According to rVV10, a 2D form of monoclinic ordered InSe0.75S0.25 [Pm] (2 layers) has a calculated smallest direct gap of 0.862 eV. According to HSEsol+SOC, rhombohedral InGa3PAs3 [R3m] has a calculated band gap of 0.62 eV. At the AM05 level, monoclinic SrMgZn2Si2 [C2/m] shows a calculated band gap of 0.00 eV. At the HSE06 level, silver-site nickel (Ni_Ag) in monoclinic RbAgZnSe2 [C2/m] (1 in 6) (remark: doubtful) shows a calculated max. energy gap near E_F of 2.331 eV. At the HISS level, the monoclinic BaAg2SiSe2Te2(100) surface [C2] (14.7 Å film) (remark: doubtful: the cells may differ in a second way, such as a distortion that only some of them made, so their differences needn't come from the stated change) shows a calculated smallest direct gap of 2.180 eV. At the rVV10+SOC level, the (001) surface of UTcC2 [Pnma] (5.5 Å film) shows a calculated band gap of 0.00 eV. At the PBEsol level, neutral interstitial gallium (Ga_i) in orthorhombic Ga3Al3As4Sb2 [Pmm2] (24-atom cell, from the pure elements) shows an energy of formation of 1.84 eV. According to PBEsol, the (11-20) surface of YGa3Al2 [P-3m1] (9.0 Å film) (remark: doubtful) has an electronic DOS in a window of about ±0.2 eV centered on the Fermi energy of 0.672 states/eV per atom. According to LDA, monoclinic K4TlInCl6 [C2/m] (remark: doubtful) has a hole effective mass m_h* harmonically averaged over directions of 1.081 m_e. According to vdW-DF2, neutral interstitial nickel (Ni_i) in tetragonal HfNiAl5 [P4/mmm] (28-atom cell) has an electronic DOS in a window of about ±0.4 eV centered on the Fermi energy of 0.376 states/eV per atom. At the PBEsol level, the hexagonal Ta2VFe3(10-10) surface [P63/mmc] (12.6 Å film) shows a surface energy of 3.36 J m⁻². According to r2SCAN, mercury-site aluminum (Al_Hg) in trigonal HgZn2SSe2 [P3m1] (1 in 4) has a calculated max. energy gap near E_F of 0.926 eV and a calculated gap between the highest occupied and lowest unoccupied levels of 0.000 eV. At the PBEsol level, strontium-site lanthanum (La_Sr) in cubic ordered Sr0.125Ca0.875 [Fm-3m] (1 in 4) shows an electronic DOS in a window of about ±0.4 eV centered on the Fermi energy of 1.288 states/eV per atom. According to OFR2, the (10-11) surface of RuRh4 [R-3m] (6.9 Å film) has an electronic DOS in a window of about ±0.2 eV centered on the Fermi energy of 1.468 states/eV per atom. At the HSE12s level, Pt2Pd3 [I4/mmm] shows an electronic DOS in a window of about ±0.4 eV centered on the Fermi energy of 1.173 states/eV per atom. According to r2SCAN, a neutral iodine monovacancy (V_I) (next to 6 Cs) in tetragonal Cs3MnI5 [I4/mcm] (36-atom cell) has an average outward displacement of the defect's nearest neighbors of 0.252 Å and a maximum displacement of a host atom from its unrelaxed position of 0.303 Å.